{"formula": "Ba₂SiSe₄(101̄) slab", "sg": "P2₁/m", "xc": "DFT (r2SCAN)", "VBM depth below vacuum [eV]": 4.38}
{"formula": "Ga₂Si₂O₇(100) slab", "sg": "C2/c", "xc": "DFT (r2SCAN)", "VBM depth below vacuum [eV]": 8.61}
{"formula": "lead-tin yellow type I (Pb₂SnO₄)", "sg": "P4₂/mbc", "case": "(110) facet", "xc": "DFT (r2SCAN)", "VBM depth below vacuum [eV]": 4.96}
{"formula": "BiInTa₂O₈(100) slab", "sg": "P2/c", "xc": "r2SCAN+rVV10", "VBM depth below vacuum [eV]": 4.54}
{"formula": "AgGeON(010) slab", "sg": "Pmc2₁", "xc": "DFT (r2SCAN)", "VBM depth below vacuum [eV]": 5.30}
{"formula": "Y3MoO6", "sg": "R-3", "case": "(21-34) surface", "xc": "r2SCAN+U", "VBM depth below vacuum [eV]": 3.24}
{"formula": "Sc₄V₂O₉(011̄2) slab", "sg": "P3̄c1", "xc": "DFT (r2SCAN)", "VBM depth below vacuum [eV]": 3.46}
{"formula": "BeCdGe2P4", "sg": "I-4", "case": "(100) surface", "xc": "r2SCAN+rVV10", "VBM depth below vacuum [eV]": 5.27}
{"formula": "Ca3PN", "sg": "Pm-3m", "case": "(110) surface", "xc": "r2SCAN+rVV10", "VBM depth below vacuum [eV]": 2.02}
{"formula": "LaCuOTe", "sg": "P4/nmm", "case": "(102) surface", "xc": "DFT (r2SCAN)", "VBM depth below vacuum [eV]": 3.59}
{"formula": "Cd₂B₂O₅(102̄) slab", "sg": "P1̄", "xc": "DFT (r2SCAN)", "VBM depth below vacuum [eV]": 6.19}
{"formula": "BaZn(BO₃)F(0001) slab", "sg": "P6̄", "xc": "DFT (r2SCAN)", "VBM depth below vacuum [eV]": 4.64}
{"formula": "KZnScTe₃(010) slab", "sg": "Cmcm", "xc": "r2SCAN+rVV10", "VBM depth below vacuum [eV]": 3.14}
{"formula": "In3AlN4", "sg": "Cm", "case": "(010) surface", "xc": "DFT (r2SCAN)", "VBM depth below vacuum [eV]": 5.50}
{"formula": "orthorhombic AgInS₂(010) slab", "xc": "DFT (r2SCAN)", "VBM depth below vacuum [eV]": 6.03}
{"formula": "Ca₃MgTe₄(201) slab", "sg": "Cmmm", "xc": "DFT (r2SCAN)", "VBM depth below vacuum [eV]": 4.97}
{"formula": "K₄CdP₂(0001) slab", "sg": "R3̄m", "xc": "DFT (r2SCAN)", "VBM depth below vacuum [eV]": 2.60}
{"formula": "AgAlTe2", "sg": "I-42d", "case": "(110) surface", "xc": "DFT (r2SCAN)", "VBM depth below vacuum [eV]": 5.62}
{"formula": "AgZnGaS₃(101) slab", "sg": "P2₁", "xc": "r2SCAN+rVV10", "VBM depth below vacuum [eV]": 5.94}
{"formula": "Mg(OH)F", "sg": "Pnma", "case": "(001) surface", "xc": "DFT (r2SCAN)", "VBM depth below vacuum [eV]": 6.79}
{"formula": "Zn₂HfO₄(100) slab", "sg": "C2/m", "xc": "DFT (r2SCAN)", "VBM depth below vacuum [eV]": 6.28}
{"formula": "NiAs-type MgTe", "sg": "P63/mmc", "case": "(11-24) surface", "xc": "DFT (r2SCAN)", "VBM depth below vacuum [eV]": 5.28}
{"formula": "Cu₂ZnSiSe₂S₂(100) slab", "sg": "C2", "xc": "r2SCAN+rVV10", "VBM depth below vacuum [eV]": 4.90}
{"formula": "gamma-Ca₂GeO₄(100) slab", "xc": "DFT (r2SCAN)", "VBM depth below vacuum [eV]": 4.79}
{"formula": "HfSe5", "sg": "Cmcm", "case": "(010) surface", "xc": "DFT (r2SCAN)", "VBM depth below vacuum [eV]": 5.29}
{"formula": "Cu₆TaNbS₈(110) slab", "sg": "P4̄m2", "xc": "DFT (r2SCAN)", "VBM depth below vacuum [eV]": 4.81}
{"formula": "MnBrF(001) slab", "sg": "Pmmn", "xc": "DFT (r2SCAN)", "VBM depth below vacuum [eV]": 6.91}
{"formula": "GdFeO3-type BiMnO₃(100) slab", "xc": "DFT (r2SCAN)", "VBM depth below vacuum [eV]": 5.07}
{"formula": "schafarzikite-type MnSb₂O₄(110) slab", "xc": "DFT (r2SCAN)", "VBM depth below vacuum [eV]": 4.62}
{"formula": "SrSc2Te4", "sg": "Pnma", "case": "(100) surface", "xc": "DFT (r2SCAN)", "VBM depth below vacuum [eV]": 4.58}
{"formula": "K₂SbO₂(PO₄)", "sg": "Pnma", "case": "(001) facet", "xc": "DFT (r2SCAN)", "VBM depth below vacuum [eV]": 5.55}
{"formula": "double perovskite La₂NiTiO₆(010) slab", "xc": "r2SCAN+U", "VBM depth below vacuum [eV]": 5.87}